Calculated properties

crystal  case  method  remark  decadic logarithm of the forward rate constant in 1/s, corrected for zero-point energy, at 125 °C  decadic logarithm of the forward rate constant in 1/s, corrected for zero-point energy, at 400 °C  decadic logarithm of the ZPVE-corrected rate constant of the reverse reaction in s⁻¹ at 125 °C  decadic logarithm of the ZPVE-corrected rate constant of the reverse reaction in s⁻¹ at 400 °C
regular Si-Si bond near the SiO$_2$/Si(001) interface (model 3)  1.6 Å into the Si from interface 1, total charge 0, reaction: Si-Si + HF → Si-F + H-Si  HSE06 + transition-state theory with a kT/h prefactor  one path at one site in one model; an end point may not be fully relaxed; not checked against measurements  -9.3  0.0  -11.8  -1.4